compound; symmetry; case; method; remark; result
ZnO (wurtzite), Ca content 25% of cation sites; -; (0001) film, -2% biaxial strain, one Zn36Ca12O48 SQS, single-domain; PBEsol; the same calculation in r2SCAN+rVV10 missed its lab check; d33,f along the film normal 7.45 pm/V
free-standing monolayer h-BN with a single B vacancy whose 3 rim atoms are replaced by O; -; supercell of the sheet containing 71 atoms; HSE06-D3(BJ) on r2SCAN+rVV10 geometries; -; calculated gap between the filled and empty levels at Γ 5.75 eV
TiTaN2; I41/amd; Rh migration by the vacancy mechanism, an ordered alloy, on N's site, paired with a vacancy of N; PBEsol on r2SCAN geometries; "the same calculation in r2SCAN missed its lab check; diffusion in real samples may be far faster"; activation energy for diffusion including the vacancy formation energy relative to N2 4.68 eV
a-GaZnO (Ga:Zn = 1:5); -; "Zn atom (neighbours O at 1.94, 1.95 and 1.96 Å; nearest metal Zn at 2.51 Å; 2.25 Å from the defect) with the most spin in its sphere at an O vacancy holding one H (charge 0; as H on metal; the missing O was bonded to 5 Zn; nearest metals Zn at 2.0 Å, Zn at 2.2 Å, Zn at 2.2 Å, Zn at 2.4 Å and Zn at 2.5 Å)"; HSE06 on r2SCAN geometries; "not checked against measurements; a learned potential made the glass; it may ionize in a larger cell; the isotropic part lacks core polarization; this form is never the stable one in HSE06"; "⁶⁷Zn isotropic hf coupling 350 MHz; smallest-magnitude principal component of the zinc-67 hyperfine interaction 337 MHz; ⁶⁷Zn hyperfine tensor eigenvalue of second-largest magnitude 340 MHz; principal ⁶⁷Zn HFCC (largest in magnitude) 373 MHz"